First-principles data

We ran r²SCAN on monoclinic Cs3Sc3Hf2S10 (cesium scandium hafnium sulfide) (Cm, No. 8) and found that its electronic contribution to the dielectric constant is 5.10.
We ran GGA-PBE on rhombohedral Sn3IrPO4 (R3, No. 146) and found that its theoretical density is 7.45 g/cm³, its formation energy with respect to competing phases is -20 meV atom⁻¹ and its cohesive energy per atom is 5.07 eV per atom.
We ran an independent-particle absorption spectrum (r2SCAN+rVV10, shifted to HSE06's gap) on monoclinic tin(II) tungstate (SnWO4) (C2/c, No. 15) and found that its optical birefringence at 589 nm is 0.249, its refractive index at 589 nm is 2.48 and its calculated absorption onset offset E_onset − Eg is 0.12 eV.
We ran r2SCAN+rVV10 on cubic RbNdO2 (rubidium neodymium oxide) (Fd-3m, No. 227) (spin-paired calculation) and found that its theoretical density is 5.96 g/cm³.
We ran r²SCAN on monoclinic KSbCl2F2 (P2_1/m, No. 11) and found that its V/N is 23.8 Å3/atom.
We ran r2SCAN+rVV10 on trigonal KBaCu2P2 (potassium barium copper phosphide) (P-3m1, No. 164) and found that its V/N is 22.6 Å3/atom.
We ran r²SCAN on monoclinic KYSiS4 (P2_1, No. 4) and found that its theoretical density is 2.72 g/cm³, its formation energy with respect to competing phases is -38 meV atom⁻¹ and its cohesive energy per atom is 4.71 eV per atom.
When orthorhombic KCuAl2Se4 (potassium copper aluminum selenide) (Ama2, No. 40) is calculated with r2SCAN+rVV10, the theoretical density is 3.82 g/cm³, the formation energy with respect to competing phases is 62 meV atom⁻¹ and the cohesive energy per atom is 3.90 eV per atom.
We ran r²SCAN on rhombohedral Li7BiO6 (lithium bismuth oxide) (R3m, No. 160) and found that its largest principal effective mass of holes is 5.73 m0, its vertical energy spacing from the valence band edge to the next band below is 0.38 eV, its minimum interband spacing to the next-higher band over near-edge electron states is 3.33 eV, its minimum splitting between the top two valence bands near the VBM is 0.26 eV, its magnitude of the exchange splitting of the conduction band edge is 0.00 eV and its absolute VBM offset between spin channels is 0.00 eV.
When cubic CuMg3O4 (copper magnesium oxide) (Pm-3m, No. 221) is calculated with r²SCAN, the formation enthalpy is -2.39 eV per atom.
When triclinic Ca3Sc2Ti3O12 (calcium scandium titanium oxide) (P1, No. 1) is calculated with r²SCAN, the magnetic moment per atom is 0.00 Bohr magnetons per atom.
When RbNaTa2O6 (R3m) is calculated with r²SCAN, the theoretical density is 7.37 g/cm³, the formation energy with respect to competing phases is 32 meV atom⁻¹ and the cohesive energy per atom is 6.32 eV per atom.
We ran r2SCAN+rVV10 on SnSb2Te (R3m) and found that its localized surface plasmon resonance quality factor −ε1/ε2 at 633 nm is 0.00, its R(633 nm) is 64 %, its daylight transmittance at a film thickness of 10 nm is 11 %, its difference in reflectivity between polarization directions at a wavelength of 633 nm is 9 points, its mean interband contribution to Im ε between 800 and 2500 nm is 37.4 and its volume-normalized absorption cross-section of a small spherical particle in water, averaged over λ = 700–1350 nm is 2.2 μm² per μm³.
When tetragonal SrPt3B (strontium platinum boride) (P4mm, No. 99) is calculated with r²SCAN, the formation enthalpy is -0.69 eV per atom.
When rhombohedral InTeI (R3m, No. 160) is calculated with r2SCAN+rVV10, the effective mass of electrons is 0.25 m0.
We ran r²SCAN on hexagonal Li-Ra-Au compound LiRa5Au (P-6m2, No. 187) and found that its V/N is 56.5 Å3/atom.